RPBE on r²SCAN geometries gives K migration by the vacancy mechanism in RuAl (Pm-3m) (on Ru's site, paired with a vacancy of Ru) (remark: not checked against measurements; an upper bound; activation energies built on it missed their lab check) a migration barrier (in all three dimensions) of 2.32 eV and a top of the highest hop in which the guest moves (above the lowest guest-vacancy pair) of 0.42 eV.
BEEF-vdW on rev-vdW-DF2 geometries gives an ordered monolayer of the phosphonic acid C6H7O3P (R-PO(OH)2 → RPO3H* + ½ H2, R = phenyl) on bare Ir(111) (remark: not checked against measurements; a thicker slab probably binds a little more strongly; a small difference, which magnifies errors) a reaction energy per added molecule (on going from 3.93 to 4.49 per nm², negative if favourable) of 0.6 eV and a reaction energy per added molecule (on going from 4.49 to 5.24 per nm², negative if favourable) of 0.9 eV.
RPBE gives Ga diffusion in bulk hcp Ru (remark: the same calculation in r2SCAN missed its lab check) an activation energy including any defect formation of 4.35 eV.
RPBE//rev-vdW-DF2 gives the reaction Ni(dmap)* → Ni* + dmap* on Al/Ni-terminated NiAl(110) precovered with 5.3 Al(CH3) per nm² (0.94 nm² cell, dmap: 1-dimethylamino-2-propoxide) (remark: the saddle has no imaginary mode on a rigid slab; a lower path may have been missed; DFT didn't follow the whole path) an activation barrier from the adsorbed reactant of 0.29 eV.
DD-r²SCAN gives Ga-site Pd (PdGa) in GaP (spin-polarized, total moment 2 μB at charge state +1 and 3 μB at charge state 0) (remark: the spin is unsure; such values missed their lab check) a relaxation energy (charge +1, from the geometry of charge 0) of 0.09 eV, a Huang Rhys factor (charge +1, from the geometry of charge 0) of 4.1, an effective phonon energy (charge +1, along the +1/0 configuration coordinate) of 17 meV, a relaxation energy (charge 0, from the geometry of charge +1) of 0.10 eV, a Huang Rhys factor (charge 0, from the geometry of charge +1) of 4.6 and an effective phonon energy (charge 0, along the +1/0 configuration coordinate) of 19 meV.
DFT-HSE06 gives a regular Si-O bond near the interface of orthorhombic Hf0.5Zr0.5O2(100) on amorphous SiO2 (0.1 Å into the amorphous SiO2 from interface 2, total charge 0, reaction: among the atoms of Si-O + H2, a step that breaks Si-O and H-H and forms Zr-O, Si-H and O-H) (remark: one path at one site in one model; a more direct path may be much lower; not checked against measurements) an energy of the transition state relative to the neutral site alone and H2 in the gas of 2.66 eV.
transition-state theory on HSE06//r²SCAN+rVV10 with r²SCAN+rVV10's prefactor predicts that an adsorbed In monomer on ML 1T-ZrS₂ (remark: the same calculation in r2SCAN+rVV10 missed its lab check on barriers; the program warned about an electronic state; may depend on the cell and k-mesh; only a scale, as the barrier is under 3 kT) has a rate per path of hopping in the easiest direction (250 °C) of 1.3e+11 s⁻¹ and a rate per path of hopping in the easiest direction (400 °C) of 2.2e+11 s⁻¹.
r²SCAN+rVV10 predicts that perovskite-type BaTiO₃ with 2 Na on the Ba sublattice and 1 vacancy on the O sublattice per 8 formula units (lowest-energy ordering sampled, stress-free Pm structure, pseudocubic axes labeled so that a ≤ b ≤ c) (remark: this method missed its lab check; the cell is polar, so this may be a frozen ferroelectric's response; its force constants are noisier than usual) has a soft-mode frequency along a of 26 cm-1, a soft-mode frequency along b of 87 cm-1, a soft-mode frequency along c of 339 cm-1, a soft-mode share of the ionic permittivity along a of 0.78, a soft-mode share of the ionic permittivity along b of 0.14 and a soft-mode share of the ionic permittivity along c of 0.37.
BEEF-vdW on rev-vdW-DF2 geometries gives an ordered monolayer of the alcohol C18H38O (R-OH → RO* + H*, R = octadecyl, H* on a surface anion) on bare monoclinic ZrO2(001) (remark: not checked against measurements; the surface may rebuild to a lower form; a small difference, which magnifies errors) a reaction energy per added molecule (on going from 2.48 to 3.73 per nm², negative if favourable) of -2.3 eV.
rev-vdW-DF2 predicts that the reaction Ti(C6H6)2* → Ti(cyclo[CCHCHCHCHCH])(C6H6)* + H* on N/Ti-terminated TiN(100) (remark: this method puts whole depositions too far uphill) has a reaction energy (each species adsorbed separately) of 0.05 eV.
DFT (LDA) predicts that SnS-structured monolayer SiTe (diagonal-polar structure, own optimized cell) (remark: not checked against measurements; the gap closes away from the polar form, so it's sensitive to the k-mesh; the gap closes, so it's sensitive to the k-mesh) has an energy relative to the polar form of 7.59 meV per 4-atom cell.
DD-PBE0 on HSE06 geometries gives an Y–Y defect pair (YHf–YHf) in m-HfO₂ (charge -1, spin 1/2, about C1 symmetry, nucleus: Hf with 7 O at 2.04 to 2.26 Å, 3.89 Å from the atom with the most spin) (remark: a lower, rearranged state exists; the isotropic part lacks core polarization) an isotropic ¹⁷⁷Hf hyperfine coupling a of -2.98 MHz and an axial ¹⁷⁷Hf hyperfine coupling b (A∥ = a + 2b) of -0.06 MHz.
HSE06 on r²SCAN geometries predicts that substitutional P on the C site at the Si-core 90° Shockley partial in SiC (F4̄3m) (Burgers vector 1/6⟨112⟩, line along ⟨110⟩, glide plane (111), core structure: glide set, with the double-period reconstruction, one defect per 12.3 Å of line) (remark: the same calculation in r2SCAN missed its lab check in Si) has a binding energy to the dislocation (positive if they attract, charge +1) of 1.58 eV.
ωB97M-V/SMD//B3LYP-D4 predicts that the aqueous cleavage of the Si-O bond of Si(OH)3-OC(O)CH3 (a cluster model of deposited SiO2) by F⁻ (plus 3 explicit H2O, etchant conc. 1 M, proceeding associatively) (remark: this method missed its lab check) has a gas-phase electronic part of the Gibbs energy barrier at 25 °C of -113.6 kJ/mol, a continuum solvation part of the Gibbs energy barrier at 25 °C of 62.6 kJ/mol, a zero-point part of the Gibbs energy barrier at 25 °C of 16.0 kJ/mol, a thermal enthalpy part of the Gibbs energy barrier at 25 °C of -4.9 kJ/mol and an entropic (-TΔS) part of the Gibbs energy barrier at 25 °C of 66.2 kJ/mol.
DFT-r2SCAN predicts that an O atom (bonded to 3 In at 2.02 to 2.10 Å) in a-In-Ga-O (cation ratio In:Ga = 3:1) (melt-quench model no. 6, without defects) (remark: such values missed their lab check; a learned potential made the glass) has a quadrupole coupling C_Q of ¹⁷O of 6.67 MHz and a field-gradient asymmetry η of 0.47.
DFT-r2SCAN predicts that a Ga atom (bonded to 5 O; 3.75 Å from the defect) at interstitial H (charge -1; as H on metal; nearest metals In at 1.8 Å, In at 2.0 Å, Zn at 2.4 Å, Zn at 2.7 Å and In at 3.2 Å) in amorphous In-Ga-Zn oxide (In:Ga:Zn = 2:1:2) (remark: such values missed their lab check; a learned potential made the glass; usually not the lowest form at this charge) has a quadrupole coupling C_Q of ⁷¹Ga of 16.8 MHz and a field-gradient asymmetry η of 0.75.